DFT results

Compound, Case, Functional, Remark, Result
amorphous 1:2:1 indium-gallium-zinc oxide, "O atom (bonded to 2 In, 1 Ga and 1 Zn; to 2 In and 1 Ga without the defect; 3.26 Å from the defect) at interstitial H (charge -1; as a hydroxyl; nearest metals In at 2.5 Å, Zn at 2.6 Å, In at 2.7 Å, In at 2.7 Å and Zn at 2.8 Å)", LAK on r2SCAN geometries, "such values missed their lab check; a learned potential made the glass; it may ionize in a larger cell; metals trap two of the electrons, and in HSE06 such forms are almost never as stable as charge +1; includes a lasting rearrangement of the glass", C_Q (e²qQ/h) of ¹⁷O -1.86 MHz
non-crystalline In-Zn oxide of metal composition In:Zn = 1:2, "O atom (bonded to 1 In and 3 Zn at 1.95 to 2.51 Å), defect-free, quenched sample 6", LAK on r2SCAN geometries, such values missed their lab check; a learned potential made the glass, C_Q (e²qQ/h) of ¹⁷O 4.53 MHz
non-crystalline In-Ga oxide of metal composition In:Ga = 1:1, "O atom (bonded to 1 In and 2 Ga; 2.70 Å from the defect) at interstitial H (charge -1; as H on metal; nearest metals Ga at 1.8 Å, In at 1.9 Å, In at 3.0 Å, In at 3.6 Å and In at 3.7 Å)", LAK on r2SCAN geometries, such values missed their lab check; a learned potential made the glass; usually not the lowest form at this charge; includes a lasting rearrangement of the glass, C_Q (e²qQ/h) of ¹⁷O -5.64 MHz
amorphous 2:3:1 indium-gallium-zinc oxide, "O atom (bonded to 1 In, 1 Ga and 2 Zn; 3.19 Å from the defect) at interstitial H (charge -1; as a hydroxyl; nearest metals Ga at 2.4 Å, Ga at 2.8 Å, Zn at 2.8 Å, In at 2.9 Å and In at 3.1 Å)", LAK on r2SCAN geometries, "such values missed their lab check; a learned potential made the glass; it may ionize in a larger cell; metals trap two of the electrons, and in HSE06 such forms are almost never as stable as charge +1; includes a lasting rearrangement of the glass", C_Q (e²qQ/h) of ¹⁷O -4.75 MHz
amorphous Ga-Zn oxide (Ga:Zn = 5:1), "O atom (bonded to 3 Ga; 3.77 Å from the defect) at an O vacancy holding one H (charge +1; as H on metal; the missing O was bonded to 2 Ga and 1 Zn; nearest metals Ga at 2.0 Å, Ga at 2.0 Å, Zn at 2.6 Å, Ga at 3.1 Å and Ga at 3.3 Å)", HSE06 on r2SCAN geometries, such values missed their lab check; a learned potential made the glass, C_Q (e²qQ/h) of ¹⁷O 5.78 MHz
non-crystalline In-Ga oxide of metal composition In:Ga = 1:5, "O atom (bonded to 3 Ga at 1.82 to 1.96 Å) (the lower in coupling of 2 such), defect-free, quenched sample 5", r2SCAN with semicore states, such values missed their lab check; a learned potential made the glass, C_Q (e²qQ/h) of ¹⁷O 4.20 MHz
non-crystalline In-Zn oxide of metal composition In:Zn = 5:1, "O atom (bonded to 3 In; 2.72 Å from the defect) at interstitial H (charge +1; as a hydroxyl; nearest metals In at 2.6 Å, In at 2.6 Å, In at 2.6 Å, In at 2.8 Å and In at 3.4 Å)", LAK on r2SCAN geometries, such values missed their lab check; a learned potential made the glass, C_Q (e²qQ/h) of ¹⁷O 4.41 MHz
amorphous 1:3:2 indium-gallium-zinc oxide, "O atom (neighbours Ga at 1.78 Å (which has 3 O), Zn at 2.01 Å (5 O), In at 2.12 Å (5 O); 2.69 Å from the defect) at an O vacancy holding one H (charge +1; as H on metal; the missing O was bonded to 2 Ga and 1 Zn; nearest metals Ga at 1.8 Å, Ga at 1.9 Å, Zn at 2.2 Å, Ga at 2.9 Å and Zn at 3.4 Å)", HSE06 on r2SCAN geometries, such values missed their lab check; a learned potential made the glass, C_Q (e²qQ/h) of ¹⁷O 4.88 MHz; asymmetry parameter of the nuclear quadrupole interaction 0.89
amorphous form of Ga2O3, "O atom (bonded to 4 Ga; to 3 Ga without the defect; 3.07 Å from the defect) at an O vacancy with one H 2.5 Å away (charge -1; as H on metal; the missing O was bonded to 3 Ga; the metals nearest to the vacant site are Ga at 1.1 Å, Ga at 1.6 Å, Ga at 2.5 Å, Ga at 3.1 Å and Ga at 3.4 Å)", HSE06 on r2SCAN geometries, such values missed their lab check; a learned potential made the glass; metals trap two of the electrons, C_Q (e²qQ/h) of ¹⁷O -2.36 MHz
amorphous In-Ga oxide (In:Ga = 3:1), "O atom (of a hydroxyl; neighbours In at 2.20 Å (which has 5 O), In at 2.24 Å (6 O), In at 2.27 Å (6 O); H at 1.017 Å; 1.02 Å from the defect) at an O vacancy holding two H (charge +2; as one H on metal and a hydroxyl; the missing O was bonded to 4 In; nearest metals In at 2.2 Å, In at 2.2 Å, In at 2.2 Å, In at 2.7 Å and In at 3.8 Å)", HSE06 on r2SCAN geometries, "such values missed their lab check; a learned potential made the glass; the sign means little, as η is near 1", C_Q (e²qQ/h) of ¹⁷O 3.67 MHz; asymmetry parameter of the nuclear quadrupole interaction 0.88
amorphous 5:1:6 indium-gallium-zinc oxide, "O atom (bonded to 2 In, 1 Ga and 1 Zn; 3.28 Å from the defect) at interstitial H (charge +1; as a hydroxyl; nearest metals In at 2.5 Å, In at 2.6 Å, In at 2.7 Å, Ga at 2.7 Å and Zn at 3.0 Å)", LAK on r2SCAN geometries, such values missed their lab check; a learned potential made the glass, C_Q (e²qQ/h) of ¹⁷O -2.09 MHz
amorphous 3:2:1 indium-gallium-zinc oxide, "O atom (bonded to 2 In and 1 Ga; 2.77 Å from the defect) at interstitial H (charge -1; as a hydroxyl; nearest metals Ga at 2.3 Å, Ga at 2.6 Å, Zn at 2.6 Å, Ga at 2.7 Å and In at 2.9 Å)", HSE06 on r2SCAN geometries, "such values missed their lab check; a learned potential made the glass; it may ionize in a larger cell; metals trap two of the electrons, and in HSE06 such forms are almost never as stable as charge +1", C_Q (e²qQ/h) of ¹⁷O 5.06 MHz
non-crystalline In-Zn oxide of metal composition In:Zn = 1:3, "O atom (bonded to 2 In and 2 Zn; 2.99 Å from the defect) at interstitial H (charge +1; as a hydroxyl; nearest metals Zn at 2.4 Å, Zn at 2.4 Å, Zn at 2.6 Å, Zn at 2.6 Å and In at 2.6 Å)", HSE06 on r2SCAN geometries, such values missed their lab check; a learned potential made the glass, C_Q (e²qQ/h) of ¹⁷O 2.87 MHz
amorphous In-Ga oxide (In:Ga = 2:1), "O atom (bonded to 1 In and 2 Ga; 3.13 Å from the defect) at an O vacancy (charge 0; the missing O was bonded to 2 In and 1 Ga; nearest metals In at 1.9 Å, In at 2.1 Å, Ga at 2.2 Å, In at 3.6 Å and In at 3.6 Å)", r2SCAN, such values missed their lab check; a learned potential made the glass; it may ionize in a larger cell, C_Q (e²qQ/h) of ¹⁷O 6.11 MHz; asymmetry parameter of the nuclear quadrupole interaction 0.45
amorphous 2:1:3 indium-gallium-zinc oxide, "O atom (bonded to 2 Ga and 1 Zn; 3.07 Å from the defect) at an O vacancy holding one H (charge +1; as H on metal; the missing O was bonded to 2 In and 2 Zn; nearest metals Zn at 2.0 Å, In at 2.3 Å, In at 2.3 Å, Zn at 3.0 Å and Zn at 3.1 Å)", r2SCAN, such values missed their lab check; a learned potential made the glass, C_Q (e²qQ/h) of ¹⁷O 5.24 MHz; asymmetry parameter of the nuclear quadrupole interaction 0.75
non-crystalline Ga-Zn oxide of metal composition Ga:Zn = 1:2, "O atom (bonded to 1 Ga and 2 Zn; 3.18 Å from the defect) at an O vacancy with one H 2.1 Å away (charge +1; as H on metal; the missing O was bonded to 3 Ga; the metals nearest to the vacant site are Ga at 1.9 Å, Ga at 2.2 Å, Ga at 2.4 Å, Zn at 2.6 Å and Zn at 2.7 Å)", HSE06 on r2SCAN geometries, such values missed their lab check; a learned potential made the glass, C_Q (e²qQ/h) of ¹⁷O 4.82 MHz